Calculated properties

low-density non-crystalline InGaZnO4 (mass density 5.53 g/cm³), Ga atom (bonded to 4 O at 1.81 to 1.89 Å), quenched, defect-free, sample ID 5 by r²SCAN with semicore states (remark: such values missed their lab check; a learned potential made the glass) -> quadrupole interaction constant C_Q of the ⁷¹Ga nucleus -17.3 MHz